Calculated properties

Within HSE06, a regular C-C bond with added N near the interface of SiO2 on the polar faces of 4H-SiC (model 4) (1.1 Å into the 4H-SiC from interface 1, the Si face, (0001), of 4H-SiC against SiO2) (remark: one site in one model; the passivant doesn't stay bonded at the defect; the defect moves or rebonds away from this site) is found to have a net spin moment (charge state +1) of 0.00 μB, a length of the N atom's shortest bond, to Si (charge state +1) of 1.742 Å and an intrinsic atomic orbital (IAO) charge of the N atom (charge state +1) of -1.09 e.